Within DFT (LDA), ordered TiVS<sub>0.5</sub>Se<sub>3.5</sub> (No. 156) is found to have a magnetization M of 0.11 Bohr magnetons per atom. Within DFT-PBEsol, CsLiFeS<sub>2</sub> (No. 67) (120° magnetic spiral) is found to have a magnetization M of 0.00 Bohr magnetons per atom. Within N12, YCrPt<sub>6</sub> (No. 123) is found to have a magnetization M of 0.30 Bohr magnetons per atom. Within DFT-PBEsol, Cs<sub>2</sub>NiRhS<sub>4</sub> (No. 13) (under uniaxial strain of -1% in the [010] direction) is found to have a magnetization M of 0.12 Bohr magnetons per atom.